According to anisotropic Eliashberg theory in r2SCAN, monoclinic Ti₈C₃N₄ (C2/m) has a r2SCAN superconducting critical temperature from the anisotropic Eliashberg equations of 0.0 K. At the anisotropic Eliashberg theory in r2SCAN level, tetragonal intermetallic Ti₂Nb₂In (I4/mmm) shows a r2SCAN superconducting critical temperature from the anisotropic Eliashberg equations of 2.9 K. According to anisotropic Eliashberg theory in r2SCAN, tetragonal molybdenum rhenium silicide (Mo₄ReSi₃) (I4/mcm) has a r2SCAN superconducting critical temperature from the anisotropic Eliashberg equations of 7.6 K. At the anisotropic Eliashberg theory in r2SCAN level, hexagonal intermetallic ZrPd₂Be₃ (P6/mmm) shows a r2SCAN superconducting critical temperature from the anisotropic Eliashberg equations of 22.7 K. At the anisotropic Eliashberg theory in r2SCAN level, Nd2Zn5Ge3 (P4mm) shows a r2SCAN superconducting critical temperature from the anisotropic Eliashberg equations of 2.5 K. According to anisotropic Eliashberg theory in r2SCAN, rhombohedral Nb₂B₂C (R-3m) has a r2SCAN superconducting critical temperature from the anisotropic Eliashberg equations of 22.3 K. According to anisotropic Eliashberg theory in r2SCAN, hexagonal titanium aluminum boride (TiAlB₄) (P6/mmm) has a r2SCAN superconducting critical temperature from the anisotropic Eliashberg equations of 0.8 K. At the anisotropic Eliashberg theory in r2SCAN level, hexagonal intermetallic ZrRhSn (P-62c) shows a r2SCAN superconducting critical temperature from the anisotropic Eliashberg equations of 1.0 K. According to anisotropic Eliashberg theory in r2SCAN, AuCu3-type LuGa₃ has a r2SCAN superconducting critical temperature from the anisotropic Eliashberg equations of 2.3 K. When it is measured, the superconducting temperature is 2.3 K. At the anisotropic Eliashberg theory in r2SCAN level, monoclinic titanium niobium tungsten carbide (Ti₂NbWC₄) (P2/m) shows a r2SCAN superconducting critical temperature from the anisotropic Eliashberg equations of 12.1 K. At the anisotropic Eliashberg theory in r2SCAN level, orthorhombic Li₄ON₂ (Imm2) shows a r2SCAN superconducting critical temperature from the anisotropic Eliashberg equations of 0.0 K. At the anisotropic Eliashberg theory in r2SCAN level, tetragonal intermetallic ZrTi₂Nb₄In (P4/mmm) shows a r2SCAN superconducting critical temperature from the anisotropic Eliashberg equations of 9.3 K.